First-principles data

PuCs3F7 (Cm)
functional: r²SCAN
electron density of states mass: 24 m_e
effective density of conduction states at 300 K: 2.9e+21 per cm³
distance to the next conduction band of its spin: 0.19 eV
distance to the conduction bottom of the other spin: 0.91 eV
hole density of states mass: 18 m_e
effective density of valence states at 300 K: 1.9e+21 per cm³

Sr2AlGeAs (P21/m)
functional: r2SCAN+rVV10
electron density of states mass: 1.6 m_e
effective density of conduction states at 300 K: 5.1e+19 per cm³
distance to the next conduction band: 0.00 eV
hole mass: 0.25 m_e
hole density of states mass: 0.46 m_e
effective density of valence states at 300 K: 7.9e+18 per cm³

Rb2NiPt2O6 (C2/m)
functional: r2SCAN+U
electron density of states mass: 2.5 m_e
effective density of conduction states at 300 K: 9.9e+19 per cm³
distance to the next conduction band of its spin: 0.44 eV
distance to the conduction bottom of the other spin: 0.04 eV
hole mass: 5.6 m_e
hole density of states mass: 10 m_e

La2BaF8 (C2/m)
functional: r²SCAN
electron density of states mass: 42 m_e
effective density of conduction states at 300 K: 6.8e+21 per cm³
distance to the next conduction band: 0.00 eV
hole mass: 2.3 m_e
hole density of states mass: 6.9 m_e
effective density of valence states at 300 K: 4.5e+20 per cm³

AlZn2O2N (Cmc21)
functional: r²SCAN
electron density of states mass: 0.28 m_e
effective density of conduction states at 300 K: 3.7e+18 per cm³
distance to the next conduction band: 4.02 eV
hole mass: 1.5 m_e
hole density of states mass: 2.7 m_e
effective density of valence states at 300 K: 1.1e+20 per cm³

C4H8N2O2S (P-1)
functional: r2SCAN+rVV10
electron density of states mass: 5.6 m_e
effective density of conduction states at 300 K: 3.3e+20 per cm³
distance to the next conduction band: 0.18 eV
hole mass: 9.5 m_e
hole density of states mass: 11 m_e
effective density of valence states at 300 K: 9.1e+20 per cm³

Rb2WSe4 (Pnma)
functional: r2SCAN+rVV10
electron density of states mass: 1.1 m_e
effective density of conduction states at 300 K: 2.8e+19 per cm³
distance to the next conduction band: 0.16 eV
hole mass: 1.3 m_e
hole density of states mass: 1.7 m_e
effective density of valence states at 300 K: 5.4e+19 per cm³

Na2ZrMo3O12 (C2/c)
functional: r²SCAN
electron density of states mass: 4.5 m_e
effective density of conduction states at 300 K: 2.4e+20 per cm³
distance to the next conduction band: 0.17 eV
hole mass: 6.4 m_e
hole density of states mass: 6.9 m_e
effective density of valence states at 300 K: 4.6e+20 per cm³